Simulation summary

According to HSE06, Mn_i in m-hafnia (in the lowest form on its migration path) (remark: a rival form or path lies close; the supercell may bias an open shell's anisotropy; not checked against measurements) has a lowest principal value of the force dipole tensor at defect charge q = +3, Fermi level at the top of the valence band (positive when it dilates the crystal) of 1.7 eV, an intermediate principal double-force moment of the defect (elastic dipole, positive = expansive), charge +3, Fermi level at the top of the valence band of 14.1 eV and a highest elastic dipole principal value for the defect with charge +3, Fermi level at the top of the valence band (expansion positive) of 20.6 eV.